Calculated properties

At the r2SCAN+rVV10 level, wurtzite ZnO with Al on 8.33% of the cation sites and compensating vacancies on 4.17% of the cation sites (stress-free, one quasi-random Zn42Al4O48 cell, uniform polarization reversal through the layered hexagonal structure) shows a transition-state volume per cation of 22.00 Å³, a c/a ratio at the saddle point of 1.298 and a calculated energy band gap (at the transition state) of 1.5 eV.